When an O atom (bonded to 2 In and 1 Ga; 3.69 Å from the defect) at an O vacancy holding one H (charge +1; as H on metal; the missing O was bonded to 3 In and 1 Ga; nearest metals In at 1.9 Å, In at 2.1 Å, Ga at 2.4 Å, In at 2.4 Å and Ga at 3.3 Å) in amorphous form of InGaZnO4 is calculated with HSE06 on r2SCAN geometries (remark: such values missed their lab check; a learned potential made the glass; includes a lasting rearrangement of the glass), the ¹⁷O C_Q is 4.65 MHz.
When an O atom (bonded to 1 Ga and 2 Zn; 2.63 Å from the defect) at an O vacancy holding one H (charge -1; as H on metal; the missing O was bonded to 3 Ga; nearest metals Ga at 1.6 Å, Ga at 1.8 Å, Ga at 2.1 Å, Ga at 3.4 Å and Ga at 3.6 Å) in amorphous In-Ga-Zn oxide (In:Ga:Zn = 1:3:2) is calculated with LAK on r2SCAN geometries (remark: such values missed their lab check; a learned potential made the glass; metals trap two of the electrons, and in HSE06 such forms are almost never as stable as charge +1), the ¹⁷O C_Q is 5.19 MHz.
We ran LAK on r2SCAN geometries on an O atom (bonded to 4 Ga; 3.84 Å from the defect) at interstitial H (charge +1; as a hydroxyl; nearest metals Ga at 2.4 Å, Ga at 2.5 Å, In at 2.7 Å, Ga at 2.8 Å and Ga at 3.0 Å) in a-InGaO (In:Ga = 1:5) (remark: such values missed their lab check; a learned potential made the glass) and found that its ¹⁷O C_Q is 3.01 MHz.